First-principles data

We ran r2SCAN meta-GGA on Na$_4$Ca$_2$TiP$_4$ in #9 and found that its nearest-neighbour Ti–P distance is 2.35 Å, its nearest-neighbour Na–P distance is 2.80 Å and its nearest-neighbour Ca–P distance is 2.91 Å.
When NaCaLaF6 in P3 is calculated with r2SCAN meta-GGA, the nearest-neighbour Na–F distance is 2.31 Å, the nearest-neighbour Ca–F distance is 2.35 Å and the nearest-neighbour La–F distance is 2.41 Å.
We ran r2SCAN meta-GGA on Sc2SnS in R3m and found that its nearest-neighbour Sc–S distance is 2.53 Å and its nearest-neighbour Sc–Sn distance is 3.05 Å.
We ran r²SCAN+rVV10 on Rb4HgP2S8 in P-1 and found that its nearest-neighbour P–S distance is 2.02 Å, its nearest-neighbour Hg–S distance is 2.36 Å and its nearest-neighbour Rb–S distance is 3.28 Å.
We ran r2SCAN meta-GGA on Y2NiZn5 in Cmcm and found that its nearest-neighbour Ni–Zn distance is 2.41 Å, its Zn–Zn nearest-neighbor distance is 2.48 Å, its nearest-neighbour Y–Ni distance is 2.95 Å and its nearest-neighbour Y–Zn distance is 2.96 Å.
We ran r2SCAN meta-GGA on Mg$_4$Ir$_3$Zn in #139 and found that its nearest-neighbour Mg–Ir distance is 2.66 Å and its nearest-neighbour Mg–Zn distance is 2.73 Å.
When RbCo$_2$ScCl$_8$ in #12 is calculated with r²SCAN+U+rVV10, the nearest-neighbour Co–Cl distance is 2.21 Å, the nearest-neighbour Sc–Cl distance is 2.47 Å and the nearest-neighbour Rb–Cl distance is 3.31 Å.
When Cs$_6$SI$_2$Br$_2$ in #12 is calculated with r²SCAN+rVV10, the nearest-neighbour Cs–S distance is 3.32 Å, the nearest-neighbour Cs–Br distance is 3.57 Å and the nearest-neighbour Cs–I distance is 3.84 Å.